DFT results

[r2SCAN+rVV10+SOC] KY2NbO6 [C2/m]: mean atomic volume = 14 A^3/atom